1. monoclinic Li2Cd3SiAs4 [C2, monoclinic]: DFT-r2SCAN computed EP at the smallest direct gap 7.46 eV, computed absorption onset relative to the band gap 0.15 eV
2. triclinic SiClF2 [P-1, triclinic]: r²SCAN+rVV10 computed EP at the smallest direct gap 2.20 eV
3. C3N4 [P-6m2]: r²SCAN+rVV10 computed EP at the smallest direct gap 0.03 eV
4. tetragonal BaS3 [P-42_1m, tetragonal]: r²SCAN+rVV10 computed EP at the smallest direct gap 0.72 eV
5. orthorhombic LiMoSbO6 [Pbcn, orthorhombic]: DFT-r2SCAN computed EP at the smallest direct gap 0.00 eV
6. InGa3Se6 [P1], gap: HSE06, wavelength: 1550, thickness: 500: DFT-r2SCAN computed EP at the smallest direct gap 2.32 eV
7. trigonal CaMg2N2 [P-3m1, trigonal]: DFT-r2SCAN computed EP at the smallest direct gap 4.03 eV
8. MgSn2WO6 [R3]: DFT-r2SCAN computed EP at the smallest direct gap 0.05 eV